formula; space group; case; functional; work function [eV]
Ag2Cu4Al; R3m; (11-20) facet, 5.5 Å film; GGA-PBEsol; 4.29